First-principles data

Compound	Symmetry	System	Functional	Remark	Result
Sr3Al2O6	I4/mmm	(101) surface, 11.0 Å film	r2SCAN+D4	-	VBM depth below vacuum 4.6 eV
Al$_{3}$AgSc$_{4}$	Pmmm, orthorhombic	zirconium at the scandium position ($\mathrm{Zr_{Sc}}$) (next to 8 Al), on 1 of 16 sublattice sites	DFT-r2SCAN	-	DOS near E$_{F}$ (about ±0.4 eV) 0.654 states/eV per atom
Sc3RuRh2Ga3	P-62m	(10-10) surface, 18.9 Å film	DFT-r2SCAN	-	surface energy per unit area 1.7 J/m2
MnTlAsI$_{6}$	P312, trigonal	(11-20) face, 7.3 Å slab	PBEsol+SOC	-	maximum local spin moment 4.207 Bohr magnetons; largest orbital moment magnitude on any atom 0.028 Bohr magnetons
WHf$_{3}$O$_{8}$	P2, monoclinic	-	vdW-DF2	-	DOS near E$_{F}$ (about ±0.4 eV) 0.528 states/eV per atom
ordered In$_{0.25}$Ga$_{0.75}$	I4/mmm, tetragonal	-	DFT-HSE06	-	calculated band-gap energy 0.0 eV
InCu$_{2}$Hf	Fm-3m, cubic	(110) face, 4.5 Å slab	PET-OMAD-S (machine-learned potential)	-	surface energy per unit area 1.4 J/m2
SnGa$_{2}$Sc$_{5}$	Fmmm, orthorhombic	lead at the tin position ($\mathrm{Pb_{Sn}}$), on 1 of 4 sublattice sites	DFT-PBEsol	-	substitution energy E$_{sub}$ 0.5 eV
CoPtO$_{2}$	R-3m, rhombohedral	fluorine at the oxygen position ($\mathrm{F_{O}}$), on 1 of 14 sublattice sites	r2SCAN+rVV10	-	DOS near E$_{F}$ (about ±0.4 eV) 0.333 states/eV per atom
Mg2GaBiO6	R3	neutral Ga vacancy, 40-atom cell	DFT-r2SCAN	-	total spin moment m$_{s}$ of the cell 3 Bohr magnetons; maximum local spin moment 0.629 Bohr magnetons
Co$_{7}$V$_{3}$	C2/m, monoclinic	(100) face, 6.2 Å slab	DFT-PBEsol	doubtful	surface energy per unit area 3.0 J/m2
ZnCaPH	P6$_{3}$mc, hexagonal	-	DFT-PBEsol	-	bulk elastic modulus 66 GPa
TaYN$_{2}$O	Pmc2$_{1}$, orthorhombic	-	optB86b-vdW	-	reciprocal of the direction-averaged inverse hole effective mass 0.913 mₑ
Co$_{8}$Ti	I4/mmm, tetragonal	(110) face, 10.5 Å slab	PBEsol+DMFT	-	calculated band-gap energy 0.0 eV
Ni$_{9}$Ta$_{2}$Y	R-3m, rhombohedral	neutral nickel vacancy ($\mathrm{V_{Ni}}$) (10-fold site), 36-site supercell	DFT-PBEsol	-	DOS near E$_{F}$ (about ±0.4 eV) 1.024 states/eV per atom
CdAg$_{2}$SiTe$_{4}$	I-42m, tetragonal	(100) face, 9.4 Å slab	MS-PBEl	-	calculated minimum direct energy gap 0.834 eV